Calculated properties

With PBE, we obtain for MgPbSSe (R3m, No. 160) (-2.4% (11-20) biaxial strain, out-of-plane dimension fixed) a hole effective mass (harmonic mean over directions) of 0.279 m₀, a ΔE vs. the undeformed cell of 12.45 meV/atom and an average in-plane normal stress (+ tensile, − compressive) of -3.643 GPa.
Calculations on YSc4In2N7 (R3m) (-2% biaxial strain in the (11-20) plane) with PBEsol yield a hole effective mass (harmonic mean over directions) of 0.398 m₀, a ΔE vs. the undeformed cell of 13.41 meV/atom and an average in-plane normal stress (+ tensile, − compressive) of -8.962 GPa.
Calculations on CsTlCl2 (P-3m1, No. 164) with PBE yield a hole effective mass (harmonic mean over directions) of 2.109 m₀, an isotropic shear modulus μ (Hill approximation) of 6.06 GPa, a VRH Young's modulus of 16.01 GPa, an elastic tensor component C11 of 20.38 GPa and an elastic tensor component C12 of 11.67 GPa.
With PBE, we obtain for HfSnSi2O8 (I-4m2) a hole effective mass (harmonic mean over directions) of 2.407 m₀.
With PBE, we obtain for La3TaO7 (Cmmm, No. 65) (+1% (001) biaxial strain, out-of-plane dimension fixed) (remark: doubtful) a hole effective mass (harmonic mean over directions) of 1.516 m₀.
Calculations on InGaAlP3 (P3m1, No. 156) (-2% (0001) biaxial strain) with PBEsol yield a hole effective mass (harmonic mean over directions) of 0.256 m₀, a ΔE vs. the undeformed cell of 9.553 meV/atom and an average in-plane normal stress (+ tensile, − compressive) of -3.535 GPa.
With r2SCAN, we obtain for CsLaSn2O6 (I-42m, No. 121) (remark: doubtful) a hole effective mass (harmonic mean over directions) of 1.983 m₀.
Calculations on Sc2AlN3 (Immm, No. 71) (-0.5% (001) biaxial strain) with optB88-vdW yield a hole effective mass (harmonic mean over directions) of 0.401 m₀.